At the r2SCAN+rVV10 level, the band of the scissor of NH2 bonded to Si (mixed with the antisymmetric deformation of CH3 bonded to N; one mode per cell) at the reacting site after the step N-H* + SiMe2(NMe2)2 → N-SiMe(NMe2)2* + CH4 on β-Si₃N₄(0001) functionalized with NH₂ at 6.0/nm² and NH at 6.0/nm² (1.5 nm² cell) (remark: not checked against measurements; the product may have lower forms) shows an IR intensity per cell from the dynamic dipole normal to the surface of 7.2 km/mol.